amorphous Al2O3 bearing 7.2 OH groups per square nanometer, surface Al atom (bonded to 4 O, and to N of the adsorbate; 1.8 Å below the adsorbate-free surface's top heavy atom) beside intact adsorbed Zr(NMe2)4, adsorption density 0.45 nm⁻²
functional: HSE06 ΔSCF on r2SCAN+rVV10 geometries
remark: its lab check passed, but had no case like this; one small patch, and a learned potential made the glass; the surface is metastable, as it has a lower form; its calibration, in a metal, may not carry over; at best metastable, as a reacted form is lower
Al 2p3/2 binding energy (referenced to the vacuum level of the adsorbate-free surface, calibrated to one measured line): 79.37 eV